DFT results

When CuCdZnO3 [P-3m1] is calculated with DFT (PBEsol), the electronic density of states near the Fermi level (within about 0.4 eV) is 0.407 states/eV per atom, the spin polarization near the Fermi level is -67.14 % and the maximum spin magnetic moment on a single atom is 0.583 μ_B.